Simulation summary

Compound  Symmetry  Case  measured  Method  Remark  Result
NbWGeC3  P3m1  -  -  GGA-PBEsol  -  softest optical mode frequency at q = 0 (negative if unstable) 80.73 cm⁻¹
InFeB2O6  R-3  +2% uniaxial strain along [11-20]  -  MACE-MPA-0 (machine-learned potential)  not the ground state  softest optical mode frequency at q = 0 (negative if unstable) 163.9 cm⁻¹
Ba2V2Se2OF2  I4/mmm  +0.75% uniaxial strain along [100]  -  r2SCAN meta-GGA  not the ground state  softest optical mode frequency at q = 0 (negative if unstable) 71.60 cm⁻¹
La2CaAl  P4/mmm  -  -  GGA-PBEsol  doubtful: it relaxed to a cell whose proportions differ from the given one's by over 8%  softest optical mode frequency at q = 0 (negative if unstable) 63.82 cm⁻¹
calcium titanate-type MgAl2O4  -  uniaxial strain ∥ [001]: +1%  unstrained MgAl2O4 (Fd-3m): electronic permittivity = 3 (square of refractive index), refractive index = 1.72 (mean index)  GGA-PBEsol  -  softest optical mode frequency at q = 0 (negative if unstable) 113.4 cm⁻¹; one-third of the trace of the high-frequency dielectric tensor 3.335; long-wavelength refractive index n∞ averaged over polarisation directions 1.826
BaIrNiAu  R3m  -  -  GGA-PBEsol  -  softest optical mode frequency at q = 0 (negative if unstable) 45.34 cm⁻¹; ab-plane electron-phonon resistivity at 300 K 15.75 μΩ·cm; phonon contribution to the c-axis resistivity at 300 K 80.48 μΩ·cm; total EPC strength λ 0.487; electron mean free path at 300 K 16.20 nm
CuInSe2  P3m1  -  CuInSe2 (I-42d): thermal conductivity = 3.7 W/(m K) (298 K); CuInSe2 (chalcopyrite, I-42d): thermal conductivity = 0.086 W/(cm K), thermal conductivity = 3.7 W/(m K) (300 K)  PET-OMat-S (machine-learned potential)  -  softest optical mode frequency at q = 0 (negative if unstable) 37.04 cm⁻¹; Tr(κL)/3 at 300 K 3.209 W m-1 K-1; κ_lat ⊥ c at 300 K 3.954 W m-1 K-1; lattice thermal conductivity parallel to c (300 K) 1.719 W m-1 K-1; average lattice thermal conductivity of the isotopically pure crystal at 300 K 3.227 W m-1 K-1
CaLaAgSeTe2  Cmcm  -  -  HSE06 hybrid DFT  -  softest optical mode frequency at q = 0 (negative if unstable) 39.56 cm⁻¹